Computed values

| formula | space group | method | remark | CBM effective mass [m_e] |
|---|---|---|---|---|
| GeZr2O6 | Cm | GGA-PBEsol | - | 0.68 |
| NaAu3TiS4 | P-43m | LAK | - | 0.24 |
| pseudobrookite-type Sc2TiO5 | - | r²SCAN | - | 3.32 |
| rhombohedral HfPt2Se6 | R-3, No. 148 | rVV10 | - | 0.39 |
| Sr4N2HBr | R-3m | DFT-LDA | - | 0.78 |
| orthorhombic Mg3SeO2 | Cmc21, No. 36 | HSE | - | 0.25 |
| monoclinic Ba2Bi2O2Te3 | C2/m, No. 12 | r²SCAN | doubtful | 0.28 |
| triclinic ordered Al1.5Ga0.5S3 | P1, No. 1 | r2SCAN+D3(BJ)-ATM | doubtful | 0.46 |
| tetragonal ordered Cs0.5Rb0.5MgP | P4mm, No. 99 | GGA-PBEsol | - | 0.40 |
| triclinic Cs2Hg3Ti2S8 | P-1, No. 2 | GGA-PBEsol | - | 1.41 |
| ScZn3GaO6 | R3m | r²SCAN | - | 0.32 |
| trigonal TiAsPO6F2 | P3m1, No. 156 | HLE17 | doubtful | 1.48 |
| rhombohedral ordered IrAsTe0.25Se0.75 | R3, No. 146 | vdW-DF2 | - | 0.30 |
| hexagonal ZrSiC2 | P63mc, No. 186 | GLLB-SC | - | 0.32 |
| rhombohedral Na2LiInBr6 | R3, No. 146 | GGA-PBEsol | - | 0.60 |
| monoclinic ordered SnS1.25Se0.75 | Pm, No. 6 | HSE06+D3(BJ) | doubtful | 0.33 |
| hexagonal ordered Cs2NaAs0.5P0.5 | P-6m2, No. 187 | PBEsol+D3(BJ) | - | 0.15 |
| SrZn2P2 | P-3m1 | GGA-PBEsol | - | 0.32 |
| rhombohedral MgHfO3 (magnesium hafnate) | R32, No. 155 | GGA-PBEsol | - | 1.01 |
| tetragonal RbLi2VO4 | I-42m, No. 121 | BLYP | - | 3.73 |
| In7P6As | R3m | GGA-PBEsol | doubtful: the gap is so narrow that the bands may be inverted | 0.03 |
| tetragonal ordered SrSe0.8Te0.2 | I4/m, No. 87 | r2SCAN+rVV10 | doubtful | 0.38 |
| monoclinic LuScSi2O7 | C2, No. 5 | r²SCAN | - | 2.17 |
| Cs3YNb2O8 | P-3m1 | r²SCAN | - | 0.95 |
| monoclinic Mg4HgZnO6 | C2/m, No. 12 | GGA-PBEsol | - | 0.28 |
| SrMgPCl | P3m1 | mTASK | - | 0.55 |
| orthorhombic TiSiO4 (titanium orthosilicate) | Cmmm, No. 65 | r²SCAN | - | 0.92 |
| monoclinic Sr2CdPbS4 | P2/m, No. 10 | DFT-LDA | - | 0.24 |
| Fr2MoOBr5 | I4mm | HISS | - | 1.70 |
| monoclinic AlAsO4 (aluminium arsenate) | P2/c, No. 13 | AM05 | - | 0.37 |
| YSeF | P4/nmm | HSE | - | 0.65 |
| Cd4TeSe3 | P-43m | DFT-LDA | - | 0.04 |